Computed values

[G₀W₀@r²SCAN (with r²SCAN's spin-orbit coupling added)] KLuSe2 (R-3m): computed least direct gap by G0W0 with spin-orbit coupling = 4.47 eV, computed excess of the least direct gap over the band gap by G0W0 with spin-orbit coupling = 1.07 eV